Calculated properties

The (V_Al + Si_Al) complex in alpha-Al2O3 (R-3c) (charge -1, spin 1/2, about C1 symmetry, nucleus: Al with 6 O at 1.83 to 1.97 Å, 1.87 Å from the atom with the most spin) was studied in r2SCAN on HSE06 geometries (remark: the isotropic part lacks core polarization), where its isotropic component of the aluminum-27 hyperfine interaction equals -22.5 MHz and its b(²⁷Al) = (A∥ − A_iso)/2 equals 1.02 MHz.
As_Al in w-AlN (charge +1, spin 1/2, about Cs symmetry, nucleus: Al with 4 N at 1.88 to 1.90 Å, 7.71 Å from the atom with the most spin, mean of 2 alike) was studied in r2SCAN on HSE06 geometries (remark: this charge is never the stable one; rough, as it's sensitive to the k-mesh; the isotropic part lacks core polarization), where its isotropic component of the aluminum-27 hyperfine interaction equals 6.47 MHz and its b(²⁷Al) = (A∥ − A_iso)/2 equals 0.31 MHz.